compound & symmetry & functional & result \\
\hline
Ni$_{2}$ZnAl & Fm-3m, cubic & r2SCAN meta-GGA & density 7.47 g/cc; decomposition energy (negative if stable) 5 meV atom⁻¹; cohesive energy per atom 4.05 eV/atom; electronic DOS g(E$_{F}$) 0.50 per eV per atom \\
Mn$_{5}$Cl$_{6}$ & P-31m, trigonal & r2SCAN meta-GGA & density 2.15 g/cc; decomposition energy (negative if stable) 402 meV atom⁻¹; cohesive energy per atom 3.10 eV/atom \\